DFT results

formula  case  method  remark  ⁴⁵Sc quadrupolar coupling constant C$_{Q}$ [MHz]
monoclinic HfO$_{2}$  $\mathrm{Sc_{Hf}}$–$\mathrm{C_{O}}$, charge +2, spin 1/2, on the O site with 3 Hf at a mean 2.08 Å, about C1 symmetry, nucleus: Sc with 6 O at 2.04 to 2.24 Å and 1 C at 2.65 Å, part of the defect, 2.65 Å from the atom with the most spin  DD-PBE0 on HSE06 geometries  not checked against measurements; the sign means little, as η is near 1  -20.3